First-principles data

the aqueous reaction CH3C(O)OOH + H16Ge10O2 (SMILES [OH][Ge]1([OH])[GeH]2[GeH2][GeH]3[GeH2][GeH]([GeH2]2)[GeH2][GeH]1[GeH2]3) → CH3COOH + H16Ge10O3 (SMILES [OH][Ge]1([OH])[O][GeH]2[GeH2][GeH]3[GeH2][GeH]([GeH2]2)[GeH2][GeH]1[GeH2]3), undissociated molecules at 1 mol/L in pure water, no explicit solvent / PBE0-D3(BJ)/SMD//B3LYP-D4 (remark: checked against only a few measurements) / free-energy change ΔG from reactants to products at 25 °C -346.5 kJ mol⁻¹
Al-N bond cleavage in Al(OH)2(H2O)-NHAl(OH)2(H2O) by (COOH)2(aq), with Al(OH)2(H2O)-NHAl(OH)2(H2O) as a model cluster for AlN, 3 additional explicit water molecules, 1 M etchant, pathway in which the metal first binds the incoming group / ωB97M-V/SMD//B3LYP-D4 (remark: this method missed its lab check; the metal has fewer neighbors than in many solids, so may react far more easily than its film; the metal may hold too few waters; ωB97M-V's barriers on metals are below measured ones; forms with a further bridge, which can be much lower, were left out) / ΔG‡ component at 25 °C from the electronic energy in vacuum 87.5 kJ mol⁻¹ / solvation contribution to the Gibbs free energy of activation (implicit solvent, 25 °C) -1.2 kJ mol⁻¹ / ΔZPE‡ at 25 °C -12.6 kJ mol⁻¹ / thermal enthalpy contribution to the Gibbs free energy of activation at 25 °C 0.5 kJ mol⁻¹ / −TΔ‡S (25 °C) -1.9 kJ mol⁻¹
α-Al2O3 (R-3c, no. 167), Al_i center, net magnetization 1 μB (q = 0), 0 μB (q = -1), metastable geometry for q = 0 / HISS (remark: such values missed their lab check) / Franck–Condon shift dFC in charge state 0, from the geometry of charge state -1 1.45 eV / Huang–Rhys factor in charge state 0, starting from the geometry of charge state -1 23 / ħΩ (charge 0, 0/-1 configuration coordinate) 55 meV / Franck–Condon shift dFC in charge state -1, from the geometry of charge state 0 1.72 eV / Huang–Rhys factor in charge state -1, starting from the geometry of charge state 0 26 / ħΩ (charge -1, 0/-1 configuration coordinate) 59 meV
amorphous In-Zn-O with In:Zn = 1:3, O atom (bonded to 1 In and 3 Zn; 2.75 Å from the defect) at interstitial H (charge +1; as a hydroxyl; nearest metals Zn at 2.4 Å, In at 2.5 Å, Zn at 2.5 Å, In at 2.6 Å and Zn at 3.0 Å) / r2SCAN (remark: not checked against measurements; a learned potential made the glass; without the cell's charged background, about 0.2 eV higher per unit of positive charge; with the core hole its sign may differ) / initial-state O 1s core-level shift (CLS) from the mean O binding energy in the defect-free film 0.29 eV / change in the atom's initial-state O 1s binding energy on introducing the defect 0.05 eV
Y_W in a-W2N, avg. over sites / PBEsol on r²SCAN geometries (remark: not checked against measurements; a learned potential made the glass; only 2 sites gave a value; sites were chosen for an easy hop of the host's atom) / energy gained on bringing a W vacancy from far away to a neighbouring site 0.75 eV
the reaction H2O2* → 2 OH* on Mo(110) precovered with 2.3 (EtCp) per nm², 1.75 nm² cell / optB88-vdW//rev-vdW-DF2 (remark: the same calculation in rev-vdW-DF2 missed its lab check on clean surfaces' barriers; any barrier to entering the layer is left out; no saddle, as the path falls straight to the products) / highest energy on the proposed pathway, relative to the vapor-phase reactant -0.57 eV
hydroxylated w-ZnO(0001) with a bridging OH coverage of 5.6 nm⁻², C atom (bonded to 3 H and N; one of 2 alike) of intact adsorbed HNMe2, areal coverage of 0.92 per square nanometer / HSE06 ΔSCF on r²SCAN+rVV10 geometries (remark: not checked against measurements; the slab has an unscreened polarization field; a bond of the surface opens) / carbon 1s core-electron binding-energy shift relative to C bonded to 3 H and N in gaseous HNMe2 -1.56 eV
bare Ru(0001), gain peak (mostly the symmetric C-H stretch of CH3 bonded to Pt) in the infrared difference spectrum (after less before, reacting groups only, field normal to the surface, 20 cm-1 line width) of the step Pt(MeCp)Me3 → C9H15Pt* + H* (Pt(MeCp)Me3 dissociates at a C-H bond of the ring's methyl), 1.0 nm² cell / r²SCAN+rVV10 (remark: such values missed their lab check in r2SCAN+rVV10; the product may have lower forms) / harmonic wavenumber 3008 cm^-1
zinc-blende InP (F-43m), interstitial P, charge +3, Td symmetry, local vibrational mode: the 2nd highest of 2 found about its light atoms, mostly of atoms other than the defect's P, in a phonon gap / RPBE at r²SCAN's lattice (remark: its lab check passed, but had no case like this; further local modes may be missing; may depend on the cell's size and k-points) / harmonic wavenumber 250 cm^-1
bare (100) face of TiN, Cl atom (bonded to Hf, and to Ti of the surface; one of 2 alike) of intact adsorbed HfCp2Cl2, areal coverage of 0.86 per square nanometer / r²SCAN on r²SCAN+rVV10 geometries / net Bader charge of the chlorine atom in the ground state -0.72 e / Bader atomic charge q(Cl) in the core-hole final state, hole charge counted -0.07 e / screening electrons gained by the adsorbate with the core hole (Bader count, which overstates charge transfer) 0.75
bare Ir(111), band of the bend of IrH bonded to 9 Ir (the lower in wavenumber of 2 such; one mode per cell) at the reacting site before the step Et* + H* → C2H6 (earlier: C2H6 dissociates at a bond to H), 1.0 nm² cell / rev-vdW-DF2 (remark: such values missed their lab check in r2SCAN+rVV10) / harmonic wavenumber 389 cm^-1
amorphous Ga-Zn-O with Ga:Zn = 1:5, Zn atom (neighbours O at 1.92, 1.92 and 1.94 Å; H at 1.80 Å; nearest metal Ga at 2.80 Å; 1.8 Å from the defect) at an O vacancy holding one H (charge 0; as H on metal; the missing O was bonded to 1 Ga and 2 Zn; nearest metals Ga at 1.6 Å, Zn at 1.9 Å, Zn at 1.9 Å, Zn at 2.9 Å and Ga at 3.2 Å) / LAK on r²SCAN geometries (remark: not checked against measurements; a learned potential made the glass; it may ionize in a larger cell; the isotropic part lacks core polarization; this form is never the stable one in HSE06) / isotropic ⁶⁷Zn hyperfine coupling constant 44.2 MHz / smallest-magnitude principal value of the ⁶⁷Zn hyperfine tensor 39.2 MHz / ⁶⁷Zn hyperfine principal value (intermediate in magnitude) 39.8 MHz / principal ⁶⁷Zn hyperfine coupling constant of largest magnitude 53.6 MHz
Zn2SnO4 (P4122) with Ti on 12.5% of the Zn sites (3.1×10²¹ cm⁻³), periodic array of neutral dopants, site beside 6 O, at the undoped r2SCAN lattice, no spin-orbit coupling / r2SCAN (remark: not checked against measurements; the valence band edge is ill-defined) / centroid of the second-lowest majority-spin Ti d band in the conduction band, measured from the valence band maximum 3.85 eV / minimum energy of the second-lowest majority-spin Ti d band within the conduction band, measured from the valence-band edge 3.69 eV / upper edge of the second-lowest majority-spin Ti d resonance in the conduction band relative to the VBM 3.93 eV / occupation of the second-lowest majority-spin Ti d level in the CB 11 % / Ti-projected weight of the second-lowest majority-spin Ti d level within the conduction band 78 %
initially clean Pd(111) after adsorption of 3.8 O atoms per nm², reaction O(g) → O(surface), surface unit cell of 0.79 nm² / RPBE//r²SCAN+rVV10 (remark: r2SCAN+rVV10 missed its lab check; its electronic state is in doubt; r2SCAN+rVV10's magnetism here may be an artefact) / mean reaction energy between zero coverage and this coverage -3.77 eV
cyclo-CCH2CHCHCH adsorbed on the Hf/N-terminated HfN(100) surface / optB88-vdW//rev-vdW-DF2 (remark: the same calculation in rev-vdW-DF2 missed its lab check) / energy of formation from CH4(g) and H2(g) 5.12 eV
one C atom on free-standing monolayer H-phase MoS2 with the closest cross-face pair of S vacancies / transition-state theory on HSE06-D3(BJ) on r²SCAN+rVV10 geometries (remark: not checked against measurements; only between two bound sites, not for getting free; rough, by a factor of ten or more; no tunnelling) / log₁₀ of the rate in s⁻¹ of crossing the membrane's permeation barrier from the landing site (T = 25 °C) 6.5 / log₁₀ of the rate in s⁻¹ of crossing the membrane's permeation barrier from the landing site (T = 400 °C) 10.2